When a Ga3Nd(10-11) slab (space group P6_3/mmc) is calculated with r2SCAN meta-GGA, the surface energy is 1.11 J/m2.

When AlAsO3 (space group R-3) is calculated with G₀W₀@r²SCAN, the computed band gap by G0W0 is 6.49 eV.

We ran the study of a defect (r²SCAN+rVV10, against HSE06's band edges) on the point defect Cd_i in CdHg2Te3 (space group Cc) and found that its defect's formation energy in mid-gap, under the growth that favours it is 0.80 eV and its interstitial's formation energy in mid-gap, from its element is 0.09 eV.

When ZrGd2O5 (space group Pnma) is calculated with HSE06 hybrid DFT, the computed least direct gap is 4.56 eV.

We ran r2SCAN meta-GGA on MnCaC (space group P4/nmm) and found that its volume is 16.4 Å³/atom.

When Cu7Ge3 (space group C2/m) is calculated with r2SCAN meta-GGA, the shear modulus is 36 GPa and the Young's modulus is 99 GPa.

We ran the study of a defect (r²SCAN, along one configuration coordinate) on Co on Si's site in pyrochlore Sc2Si2O7 (space group Fd-3m) and found that its width of the defect's emission band at half its height, at 300 K is 0.61 eV and its defect's Huang-Rhys factor is 9.1.

When NbSe5 (space group P-1) is calculated with r²SCAN+rVV10, the volume is 25.6 Å³/atom.